DFT results

| Crystal | Space group | Case | Theory | Electronic part of the relative permittivity after widening the bandgap to that of HSE06 | Static dielectric constant with the band gap corrected to the HSE06 value |
|---|---|---|---|---|---|
| BeGeN₂ | P4̄m2 | carriers: holes | PBEsol, with the gap widened to HSE06's | 4.8 | 9.2 |
| RuSi₂ | Cmce | - | PBEsol, with the gap widened to HSE06's | 16.8 | 34.1 |
| delafossite AgScO₂ | R3̄m | carriers: electrons | PBEsol, with the gap widened to HSE06's | 5.1 | 12.9 |
| HfSnO₃ | R3̄ | carriers: holes | PBEsol, with the gap widened to HSE06's | 4.0 | 14.0 |